{"formula": "CaIrO3-type MgGeO3", "case": "lithium replacing magnesium", "xc": "r2SCAN with HSE06 band edges", "remark": "further charges may be stable", "zero phonon line (electron capture at charge 0) [eV]": 3.39, "relaxation energy (electron capture at charge 0) [eV]": 1.43, "mean phonon energy (electron capture at charge 0) [meV]": 70, "lower bound on the Huang Rhys factor (electron capture at charge 0)": 20.3, "classical barrier to nonradiative capture (electron capture at charge 0) [eV]": 0.67, "emission peak if radiative (electron capture at charge 0) [eV]": 1.96}
{"formula": "chalcostibite CuSbS2", "case": "copper interstitial, at the allowed chemical potentials that minimize its formation energy", "xc": "r2SCAN+rVV10 with HSE06 band edges", "formation energy with Fermi level in mid gap [eV]": 1.11}
{"formula": "MnSiN2", "sg": "Pna21", "xc": "r2SCAN", "energy above hull [meV/atom]": 7, "cohesive energy [eV/atom]": 5.41, "density [g/cm³]": 4.31, "experiment": "density 4.22 g/cm³ (β-NaFeO2 type, directly measured, not X-ray)"}
{"formula": "YAgTeS", "sg": "R-3m", "case": "(0001)-oriented surface, outermost layer Ag, subsurface Te", "xc": "r2SCAN+rVV10", "outer atoms move out from slab middle (Ag) [Å]": -0.57}
{"formula": "Sr4Fe4O11", "sg": "Cmmm", "case": "(021) surface, ending in O over Fe4O5 and, on the other side, ending in Sr4O4 over O", "xc": "r2SCAN+U", "mean surface energy [J/m²]": 1.17, "mean tensile surface stress averaged over directions [N/m]": 1.8}
{"formula": "sulvanite Cu3NbS4", "case": "fluorine replacing sulfur", "xc": "r2SCAN with HSE06 band edges", "unpaired electrons (charge +1)": 0.00, "unpaired electrons (charge 0)": 1, "unpaired electrons (charge -1)": 0.00}
{"formula": "beta-Ga2O3", "sg": "C2/m", "case": "N on O's site next to Sn on Ga's site", "xc": "HSE06", "binding energy (positive if they attract) (N_O(+1) + Sn_Ga(+1) → N_O–Sn_Ga(+2)) [eV]": -0.48, "binding energy (positive if they attract) (N_O(0) + Sn_Ga(+1) → N_O–Sn_Ga(+1)) [eV]": -0.02, "binding energy (positive if they attract) (N_O(-1) + Sn_Ga(+1) → N_O–Sn_Ga(0)) [eV]": 0.75}
{"formula": "La2GaN3", "sg": "C2/c", "case": "(10-1)-oriented surface, outermost layer LaGa, subsurface LaN2", "xc": "r2SCAN", "surface energy [J/m²]": 1.02}